Calculated properties

r²SCAN predicts that TlLa(SO3)2 [C2/c] has a mean Bader basin volume (Tl) of 30.9 Å³, a mean Bader basin volume (La) of 18.3 Å³, a mean Bader basin volume (S) of 12.4 Å³ and a mean Bader basin volume (O) of 16.3 Å³.

r²SCAN predicts that Sn3Pd4ScCa2 [P-4m2] has a mean Bader basin volume (Ca) of 15.2 Å³, a mean Bader basin volume (Sc) of 12.7 Å³, a mean Bader basin volume (Pd) of 25.8 Å³ and a mean Bader basin volume (Sn) of 25.3 Å³.

r²SCAN predicts that AlRu2Y6 [Immm] has a mean Bader basin volume (Y) of 20.6 Å³, a mean Bader basin volume (Ru) of 33.4 Å³ and a mean Bader basin volume (Al) of 39.7 Å³.

r2SCAN+rVV10 predicts that C8H6O3W [P21/c] has a mean Bader basin volume (W) of 14.1 Å³, a mean Bader basin volume (H) of 6.7 Å³, a mean Bader basin volume (C) of 11.1 Å³ and a mean Bader basin volume (O) of 18.9 Å³.

r²SCAN predicts that Ti2PdAgF11 [C2/m] has a mean Bader basin volume (Ag) of 18.8 Å³, a mean Bader basin volume (Pd) of 14.9 Å³, a mean Bader basin volume (Ti) of 6.5 Å³ and a mean Bader basin volume (F) of 14.2 Å³.

r²SCAN predicts that AlPd2Sc2 [Immm] has a mean Bader basin volume (Sc) of 11.7 Å³, a mean Bader basin volume (Pd) of 27.0 Å³ and a mean Bader basin volume (Al) of 13.8 Å³.

r²SCAN predicts that Ag7Mg2Ca3 [R-3m] has a mean Bader basin volume (Ca) of 15.8 Å³, a mean Bader basin volume (Mg) of 8.2 Å³ and a mean Bader basin volume (Ag) of 28.2 Å³.

r²SCAN predicts that AgZnAl6 [Amm2] has a mean Bader basin volume (Ag) of 21.3 Å³, a mean Bader basin volume (Zn) of 16.7 Å³ and a mean Bader basin volume (Al) of 15.1 Å³.

r²SCAN predicts that Ga4Pt4Mg3 [Immm] has a mean Bader basin volume (Mg) of 5.9 Å³, a mean Bader basin volume (Pt) of 27.2 Å³ and a mean Bader basin volume (Ga) of 14.5 Å³.

r2SCAN+rVV10 predicts that CdCeTlTe3 [Cmcm] has a mean Bader basin volume (Tl) of 32.1 Å³, a mean Bader basin volume (Ce) of 22.6 Å³, a mean Bader basin volume (Cd) of 22.0 Å³ and a mean Bader basin volume (Te) of 43.1 Å³.

r²SCAN gives InRh5Zr2 [Pbam] a mean Bader basin volume (Zr) of 12.2 Å³, a mean Bader basin volume (Rh) of 17.5 Å³ and a mean Bader basin volume (In) of 15.6 Å³.

r²SCAN gives strontium sulphate (SrSO4) [Cmcm] a mean Bader basin volume (Sr) of 16.9 Å³, a mean Bader basin volume (S) of 3.5 Å³ and a mean Bader basin volume (O) of 16.7 Å³.

r²SCAN gives Ga4Pt3Ca2Ge [P-4m2] a mean Bader basin volume (Ca) of 13.8 Å³, a mean Bader basin volume (Pt) of 26.8 Å³, a mean Bader basin volume (Ga) of 15.4 Å³ and a mean Bader basin volume (Ge) of 20.4 Å³.

r2SCAN+U gives Cr3AgO9 [C2221] a mean Bader basin volume (Ag) of 18.5 Å³, a mean Bader basin volume (Cr) of 7.7 Å³ and a mean Bader basin volume (O) of 17.0 Å³.

r²SCAN predicts that paraelectric SBT [I4/mmm] has a mean Bader basin volume (Sr) of 15.3 Å³, a mean Bader basin volume (Bi) of 19.0 Å³, a mean Bader basin volume (Ta) of 8.8 Å³ and a mean Bader basin volume (O) of 13.0 Å³.

r²SCAN predicts that Co2NiRb2S4 [Fmmm] has a mean Bader basin volume (Rb) of 26.9 Å³, a mean Bader basin volume (Ni) of 13.6 Å³, a mean Bader basin volume (Co) of 13.7 Å³ and a mean Bader basin volume (S) of 26.3 Å³.

r²SCAN gives In3Ba4 [C2/c] a mean Bader basin volume (Ba) of 35.2 Å³ and a mean Bader basin volume (In) of 47.3 Å³.

r2SCAN+rVV10 predicts that La2YInO [P4/mmm] has a mean Bader basin volume (La) of 25.1 Å³, a mean Bader basin volume (Y) of 19.6 Å³, a mean Bader basin volume (In) of 40.5 Å³ and a mean Bader basin volume (O) of 12.6 Å³.

r²SCAN gives Zr6SbN [R-3] a mean Bader basin volume (Zr) of 20.0 Å³, a mean Bader basin volume (Sb) of 31.3 Å³ and a mean Bader basin volume (N) of 12.4 Å³.

r²SCAN predicts that Mo2VSi [Ama2] has a mean Bader basin volume (V) of 10.1 Å³, a mean Bader basin volume (Mo) of 15.2 Å³ and a mean Bader basin volume (Si) of 15.2 Å³.

r²SCAN predicts that AgSrBa [I4mm] has a mean Bader basin volume (Ba) of 39.6 Å³, a mean Bader basin volume (Sr) of 37.3 Å³ and a mean Bader basin volume (Ag) of 45.4 Å³.

r2SCAN+rVV10 predicts that Nb5Ba6S17 [P1] has a mean Bader basin volume (Ba) of 26.5 Å³, a mean Bader basin volume (Nb) of 12.4 Å³ and a mean Bader basin volume (S) of 27.3 Å³.

r²SCAN predicts that NaGeO(AsO4) [C2/c] has a mean Bader basin volume (Na) of 7.8 Å³, a mean Bader basin volume (Ge) of 6.1 Å³, a mean Bader basin volume (As) of 7.4 Å³ and a mean Bader basin volume (O) of 13.4 Å³.

r²SCAN gives K2NaPbF8 [P2/m] a mean Bader basin volume (K) of 18.6 Å³, a mean Bader basin volume (Na) of 8.9 Å³, a mean Bader basin volume (Pb) of 13.1 Å³ and a mean Bader basin volume (F) of 15.9 Å³.